First-principles data

When HfTiO4 (I41md) is calculated with DFT-r2SCAN, the volume is 11.5 Å³/atom.